Calculated properties

ordered AlAs<sub>0.5</sub>Sb<sub>0.5</sub> [R3m], -4.5% uniaxial strain along [0001] / PBEsol / energy difference ΔE with respect to the unstrained lattice 17.61 meV per atom / longitudinal stress in uniaxial tension (+) or compression (−) -4.685 GPa